4H-SiC (P63mc), Ir on Si's site, 4H polytype, charge 0, spin 1/2, on the hexagonal site of Si, about Cs symmetry, nucleus: Si with 4 C at 1.88 to 1.90 Å, 3.1 Å from the atom with the most spin, mean of 2 alike; r²SCAN on HSE06 geometries (remark: the isotropic part lacks core polarization); Fermi-contact hyperfine coupling a for silicon-29 -11.9 MHz; b(²⁹Si) (A∥ = a + 2b) -0.80 MHz